| crystal | symmetry | case | theory | remark | calculated gap between filled and empty levels [eV] |
|---|---|---|---|---|---|
| Ti4AlN3 | P63/mmc | Au substituting for Al, 25% Au | DFT-r2SCAN | doubtful: the moment doesn't fit the electron count, so bands are partly filled on this k-mesh | 0.000 |
| carbon | Fd-3m | cobalt substitutional (CoC), 1 out of 54 | GFN1-xTB (tight binding) | - | 0.000 |
| Al7AsGaN7 | Pm | neutral native aluminum interstitial (Al_i), 32 atoms per supercell | DFT-HSE06 | - | 0.000 |
| Pb4Sn4Se3Te5 | Cm | Ge substituting for Pb (site 1 of 3), 1 in 8 | DFT-PBEsol | - | 0.066 |